compound & system & functional & remark & Al 2p3/2 core ionization energy (vacuum-level reference, calibrated using one measured peak) [eV] \\
\hline
amorphous Al$_2$O$_3$ with a surface fluorine density of 7.2 nm⁻² & surface Al atom (bonded to 2 F and 2 O; 2.4 Å below the surface's top heavy atom) & r²SCAN ΔSCF on r²SCAN+rVV10 geometries & its lab check passed, but had no case like this; one small patch, and a learned potential made the glass; the surface is metastable, as it has a lower form; its calibration, in a metal, may not carry over & 81.94 \\